Simulation summary

Hf3TiO8 (R-3m) (pressure: 15 GPa) was studied in WC, where its m_e* equals 2.03 m_0. Li2GeTe3 (Cc) was studied in HSE, where its m_e* equals 0.50 m_0. Within GGA-PBEsol, NaLi3O4 (P1) (P1 ordering) is found to have a m_e* of 1.09 m_0. copper(I) cyanide (P6mm) (lattice parameters set to AuCN values) was studied in DFT-LDA, where its m_e* equals 0.56 m_0.